HSE06 run on Zr5Ag (P4/mmm) finished: theoretical bandgap energy = 0.00 eV
r2SCAN run on Al2Ge2Se3S (Fmm2) finished: theoretical bandgap energy = 0.00 eV
PBEsol run on CdTiSO6 (P312) finished: theoretical bandgap energy = 1.77 eV
r2SCAN-L run on Ba3Y2S6 (I4/mmm) finished: theoretical bandgap energy = 1.87 eV
DD-RSH-CAM run on LuCu2GaS4 (I-4) finished: theoretical bandgap energy = 3.29 eV
optB86b-vdW run on Sr2Ni3 (Immm) finished: theoretical bandgap energy = 0.00 eV
PBEsol+DMFT run on VTiCN (R3m), pressure: 2.5 GPa finished: theoretical bandgap energy = 0.00 eV
PBEsol run on tetragonal CsN3 (I4/mcm) finished: theoretical bandgap energy = 4.21 eV
vdW-DF3-opt2 run on CdZnSeTe (I2_12_12_1), pressure: 8 GPa finished: theoretical bandgap energy = 0.81 eV
PBEsol run on Ba2TiSnO6 (Fm-3m), pressure: 3 GPa finished: theoretical bandgap energy = 3.15 eV
LDA run on In4GaSb5 (Imm2), under biaxial strain of -1.2% in the (001) plane finished: theoretical bandgap energy = 0.00 eV [lab value: unstrained Ga0.2In0.8Sb (alloy, F-43m): band gap 0.23 eV (polycrystal, 300 K, electrical and optical)]
DSH run on Li4CuNBrCl (Imm2), under biaxial strain of +0.5% in the (010) plane finished: theoretical bandgap energy = 3.86 eV
PBE0 run on SnSi7 (R3m) finished: theoretical bandgap energy = 1.11 eV
r2SCAN run on LaBi2O4Br (P4/mmm) finished: theoretical bandgap energy = 1.61 eV
PBEsol run on BeCd3Te3Se (R3m) finished: theoretical bandgap energy = 1.05 eV
HLE17 run on FeTaF6 (Fm-3m) finished: theoretical bandgap energy = 0.00 eV
HSE06 run on WZr3C4 (Amm2) finished: theoretical bandgap energy = 0.00 eV
HSE06 run on TiPtRu2 (P4/mmm) finished: theoretical bandgap energy = 0.00 eV
HSE06 run on YPdP (P6_3/mmc), under biaxial strain of +3% in the (0001) plane finished: theoretical bandgap energy = 0.00 eV
LDA run on Na2LiTaS4 (P-42m), +2% axial strain in the [100] direction finished: theoretical bandgap energy = 3.04 eV
WC run on TiSiC2 (R3m), pressure: 4.5 GPa finished: theoretical bandgap energy = 1.24 eV
PBE0@PBE run on YTlTeS (C2/m) finished: theoretical bandgap energy = 2.75 eV
HSEsol run on K2SrMgP2 (P-4m2), at the lattice parameters of K2CaMgP2 finished: theoretical bandgap energy = 2.14 eV
HSEsol run on SnGe3Se3Te (Pm) finished: theoretical bandgap energy = 0.89 eV
HSE06 run on TiAgF6 (P-1) finished: theoretical bandgap energy = 2.58 eV
TM run on TiWSi2 (Pmn2_1) finished: theoretical bandgap energy = 0.00 eV
r2SCAN+SOC run on Ti2Ge5C7 (R3m), at the lattice parameters of Ti2Si5C7 finished: theoretical bandgap energy = 1.04 eV
r2SCAN run on A15 vanadium-gallium, under biaxial strain of +1.5% in the (001) plane finished: theoretical bandgap energy = 0.00 eV [lab value: unstrained V3Ga (β, Cr3Si type, Pm-3n): band gap 0 eV (a metal, no gap)]
r2SCAN run on Li2SnO3 (Cmmm) finished: theoretical bandgap energy = 3.05 eV
DD-r2SCANH run on TlHPbF6 (P1) finished: theoretical bandgap energy = 3.68 eV
HSE06+D3(BJ) run on SiSTe (P21/c) finished: theoretical bandgap energy = 2.49 eV
PBEsol run on Hf6W3Pd2Au (Cmmm) finished: theoretical bandgap energy = 0.00 eV